Calculated properties

r2SCAN on HSE06 geometries predicts that Mn_{Al} in 2H-AlN (charge +2, spin 1, about C3v symmetry, nucleus: Al with 4 N at 1.86 to 1.98 Å, 3.15 Å from the atom with the most spin, mean of 6 alike) (remark: the isotropic part lacks core polarization) has an isotropic ²⁷Al HFCC of 7.42 MHz and an axial part b of the aluminum-27 hyperfine interaction (A∥ = A_iso + 2b) of 1.03 MHz.
HSE06 hybrid DFT predicts that C_{O}-Y_{Al} in α-Al2O3 (R-3c) (charge 0, spin 1, about C1 symmetry, nucleus: Al with 5 O at 1.85 to 2.03 Å and 1 C at 1.93 Å, 1.93 Å from the atom with the most spin) (remark: the isotropic part lacks core polarization) has an isotropic ²⁷Al HFCC of -25.3 MHz and an axial part b of the aluminum-27 hyperfine interaction (A∥ = A_iso + 2b) of 1.51 MHz.